Computed values

Ti3Mo2Al (space group P4/mmm), P = 12 GPa by hybrid DFT (HSE06) → calculated band-gap energy 0.00 eV
C11H20N2S3 (space group P1) by HSE06+D3(BJ) → calculated band-gap energy 3.41 eV
HfV2NiSi2 (space group R-3m) by DFT (LDA) → density of electronic states g(E) within roughly 0.2 eV on either side of the Fermi level 1.116 states/eV per atom
WCoPt6 (space group Fmmm) by hybrid DFT (HSE06) (remark: doubtful) → formation energy -0.32 eV/atom
PtCo3Pd (space group Imm2) by MACE-MPA-0 (machine-learned potential) (remark: without LO-TO splitting) → highest-frequency Γ mode without LO–TO splitting 204 cm^-1
UGa (space group P-6m2) by hybrid DFT (HSE06) → calculated band-gap energy 0.00 eV
Mg2Hg2Se3Te (space group R3m) by PET-OMat-S (machine-learned potential) → bulk modulus K 40 GPa
LaTeO (space group Cmce) by r²SCAN+rVV10 → spectral reflectance at 589 nm 37.23 %, real refractive index (193 nm) 1.944, absorption index k at 193 nm 1.754
La4Ir3Ge (space group Pmm2) by MACE-MPA-0 (machine-learned potential) → volume 24.8 Å³/atom
Zr4Au4AlGa3 (space group P-43m) by r²SCAN+SOC → volume 20.5 Å³/atom
Cd5Hg3Se6Te2 (space group R3m), +1.5% strain along the [1-100] axis, no transverse cell relaxation by DFT (r2SCAN) → strain energy 1.460 meV/atom, uniaxial tensile stress (negative in compression) 1.030 GPa
TiCoPtZn (space group I-4m2) by DFT (r2SCAN) → density of electronic states g(E) within roughly 0.4 eV on either side of the Fermi level 0.325 states/eV per atom, largest on-site spin moment 1.519 μ_B
Ta2SnS4Se2 (space group P3m1), (0001) in-plane biaxial strain of +1.2% by rev-vdW-DF2 → volume 21.9 Å³/atom
Zr2SnB (space group R-3m) by r²SCAN+rVV10 → formation energy -0.66 eV/atom
Hf2SnS4Se2 (space group P3m1), +0.75% biaxial strain in the (0001) plane by r²SCANh → calculated smallest valence-to-conduction band gap at the same k-point 2.236 eV, median optical transition energy 5.808 eV
PbIr2S6 (space group P-31m) by DFT (LDA) (remark: doubtful: it includes the strain energy of another functional's geometry) → formation energy -0.34 eV/atom
Pt2HgSn4 (space group R-3m) by PET-OMAD-S (machine-learned potential) (remark: without LO-TO splitting) → highest-frequency Γ mode without LO–TO splitting 157 cm^-1
CaZnC2O6 (space group R-3) by DFT (r2SCAN) → mass per unit volume 3.498 g/cc, average nearest-neighbour interatomic distance 1.475 Å, lattice parameter along the a axis 4.812 Å, length of lattice vector c 16.01 Å, average Zn-site bond length (6 nearest neighbors) 2.100 Å; vs experimental value: density 3.45 g/cm³ (minrecordite), a = 4.818, c = 16.029 Å (minrecordite)
V2GaB (space group P63/mmc) by DFT (PBEsol) → formation energy -0.40 eV/atom
Cu2ZnSiS3Te (space group P1) by DFT (PBEsol) → electron effective mass m* 0.20 m0
Na2CoF2Cl2 (space group C2/m), AFM ↑↓↑↓ by hybrid DFT (HSE06) (remark: doubtful) → calculated band-gap energy 4.69 eV
Ni3CoSn3 (space group Cm) by optPBE-vdW → total magnetic moment per atom 0.19 Bohr magnetons per atom
Bi5As4Te (space group Immm), P = 3 GPa by DFT (PBEsol) → volume 26.4 Å³/atom
NiFe3O6 (space group Cmmm) by CHGNet 0.3.0 (machine-learned potential) (remark: not the ground state) → bulk modulus K 172 GPa
Pd2BiTe (space group P-6m2), uniaxial strain ε = -1.2% along [1-100] by hybrid DFT (HSE06) → calculated band-gap energy 0.00 eV
KNiO6I (space group P312) by DFT (r2SCAN) (remark: doubtful: two programs disagree under PBEsol) → spectral reflectance at 589 nm 30.32 %, absorption index k at 589 nm 0.978, real refractive index (193 nm) 1.240
MnTiH6 (space group R-3m) by RPA@PBEsol (remark: doubtful: it includes the strain energy of another functional's geometry) → formation energy 0.22 eV/atom
Cd4Pd2GaAl (space group P-6m2), (0001) in-plane biaxial strain of +2.4% by DFT (r2SCAN) → volume 19.1 Å³/atom
Cs3K2AuBi2 (space group R-3m), +1.8% shear strain between [0001] and [11-20] by hybrid DFT (HSE06) → calculated smallest valence-to-conduction band gap at the same k-point 1.362 eV
CoNiAu2Sn8 (space group Fmmm) by DFT (PBEsol) → volume 22.1 Å³/atom
BaZnCd6 (space group P4/mmm) by DFT (r2SCAN) → density of electronic states g(E) within roughly 0.2 eV on either side of the Fermi level 0.458 states/eV per atom
Ti3MoAl2 (space group P-3m1) by vdW-DF-C09 (remark: doubtful: it includes the strain energy of another functional's geometry) → formation energy -0.39 eV/atom